r2SCAN meta-GGA gives an In atom (neighbours O at 2.14, 2.16, 2.17, 2.18, 2.24 and 2.31 Å; nearest metal Zn at 3.04 Å; 4.23 Å from the defect) at interstitial H (charge 0; as H on metal; nearest metals Zn at 1.7 Å, In at 2.1 Å, In at 2.5 Å, Zn at 2.9 Å and Zn at 3.0 Å) in amorphous In-Zn oxide (In:Zn = 1:2) (remark: a learned potential made the glass; the structure isn't a minimum in HSE06; this form is never the stable one in HSE06) an integrated s spin density within the atom's PAW sphere of -0.002 electrons, a n$_{p}$↑ − n$_{p}$↓ within the atomic PAW sphere of 0.000 electrons and a net spin of d character in the atom's projector augmented-wave sphere of 0.001 electrons.